DFT results

[GGA-PBEsol] superlattice of alternating rutile TiO₂ and SnO₂ layers in the (100) orientation, 1/1 cation-layer stacking, stress-free (remark: not checked against measurements): formation energy ΔEf with respect to 0.5 TiO₂ + 0.5 SnO₂, both in the rutile structure = 52.7 meV per formula unit